First-principles data

| Compound | Symmetry | Case | Theory | Remark | Result |
|---|---|---|---|---|---|
| MnCo7 | Im-3m | - | DFT (PBEsol) | - | magnetic moment 1.89 Bohr magnetons per atom |
| rhombohedral Mg3Al2Se6 | R3 | - | PET-OMAD-S (machine-learned potential) | - | atomic volume 26.0 Å^3/atom |
| tetragonal Y2PdAu3Ga4 | P-4m2 | on the lattice of Y2PdCu3Ga4 | v2-sregTM | - | calculated band-gap energy 0.00 eV |
| orthorhombic ordered Ge0.5Si0.5O2 | Cmmm | - | HSE06 hybrid DFT | - | calculated minimum direct band gap 5.383 eV; modulus of rigidity (Hill average) 185.0 GPa; VRH Young's modulus 456.2 GPa; Poisson's ratio (Hill) 0.233; speed of sound (longitudinal, polycrystalline) 9.948 km/s; aggregate shear-wave velocity V_S 5.870 km/s |
| tetragonal CSe2 (carbon diselenide) | P42/mnm | at 2 GPa | mBJ | doubtful | hole effective mass m_h* harmonically averaged over directions 0.655 m_0 |
| tetragonal GeMg4O5 | I4/mmm | at 15 GPa | r2SCAN meta-GGA | - | atomic volume 9.4 Å^3/atom |
| trigonal RbCaSbCl6 | P312 | - | r2SCAN meta-GGA | - | elastic stiffness coefficient c33 12.11 GPa; elastic stiffness coefficient c44 6.97 GPa; Poisson's ratio (Hill) 0.337; speed of sound (longitudinal, polycrystalline) 2.901 km/s; aggregate shear-wave velocity V_S 1.439 km/s; θ_D from the mean sound velocity 148.6 K |
| monoclinic ReMoPAs3 | Cm | - | r2SCAN+SOC | - | mean density of states in a window of roughly ±0.2 eV centred on E_F 0.438 states/eV per atom |
| sulvanite-type copper tantalum sulfide | - | - | HSE06 hybrid DFT | - | calculated minimum direct band gap 3.437 eV |
| rhombohedral Ag8In3Sn | R3m | +1% uniaxial strain along [0001] | DFT (PBEsol) | - | mean density of states in a window of roughly ±0.4 eV centred on E_F 0.341 states/eV per atom; E_strain 0.402 meV atom⁻¹; tension-positive uniaxial stress 0.774 GPa |
| 3R-tantalum disulfide | - | +0.5% biaxial strain in the (0001) plane | r2SCAN+D3(BJ) | - | relative change in the (0001) interplanar spacing -0.117 % |
| orthorhombic HfCoNiSi2 | Cccm | -1.2% biaxial strain in the (001) plane | MACE-MPA-0 (machine-learned potential) | - | E_strain 4.077 meV atom⁻¹; avg. in-plane stress (+ = tension) -4.037 GPa |
| tetragonal SrRhHgGa2 | P4/mmm | on the lattice of SrCoHgGa2 | DFT (PBEsol) | - | calculated band-gap energy 0.00 eV |
| tetragonal Ag2AuAl | P4/mmm | - | HSE06 hybrid DFT | - | atomic volume 17.0 Å^3/atom |
| rhombohedral SrPtGe2 | R-3m | - | DFT (PBEsol) | - | calculated band-gap energy 0.00 eV |
| monoclinic Pb3SnS4 | C2/c | - | SCAN | - | calculated band-gap energy 0.33 eV |
| ZrNbCu2Sn4 | Cm | - | vdW-DF-C09 | - | mean density of states in a window of roughly ±0.4 eV centred on E_F 0.341 states/eV per atom |
| tetragonal YLu5Ru4Ni2 | I4/mmm | - | DFT (PBEsol) | - | mean density of states in a window of roughly ±0.4 eV centred on E_F 0.550 states/eV per atom |
| tetragonal Pd4NiAgIn6 | I4/mmm | - | DFT (PBEsol) | - | mean density of states in a window of roughly ±0.4 eV centred on E_F 0.318 states/eV per atom; modulus of rigidity (Hill average) 29.03 GPa; VRH Young's modulus 80.76 GPa; elastic stiffness coefficient c11 178.6 GPa; elastic stiffness coefficient c12 76.91 GPa; elastic stiffness coefficient c13 114.6 GPa |
| Fe4IrAl5 | P4/mmm | +1.6% biaxial strain in the (001) plane | DFT (PBEsol) | - | cell parameter a 2.929 angstrom; unit cell dimension c 14.11 angstrom; calculated density 7.551 g/cm3; average nearest-neighbour interatomic distance 2.496 angstrom; maximum distance from Al to its first-shell neighbors 3.106 angstrom; relative change in the (001) interplanar spacing -1.439 % |
| orthorhombic MgCd3S3Se | Fmm2 | - | r2SCAN meta-GGA | - | atomic volume 20.4 Å^3/atom |
| monoclinic Rb2NbBr2I4 | C2/m | - | SevenNet-0 (machine-learned potential) | - | softest optical mode frequency at q = 0 (negative if unstable) 12.89 1/cm |
| rhombohedral Ge2Bi2S2Te3 | R3m | -0.8% biaxial strain in the (0001) plane | r2SCAN+rVV10 | - | hole effective mass m_h* harmonically averaged over directions 0.421 m_0; E_strain 1.022 meV atom⁻¹; avg. in-plane stress (+ = tension) -0.690 GPa |
| tetragonal BaMgAg2Al | I-4m2 | +1% uniaxial strain along [110] | HSE06 hybrid DFT | - | mean density of states in a window of roughly ±0.2 eV centred on E_F 0.424 states/eV per atom |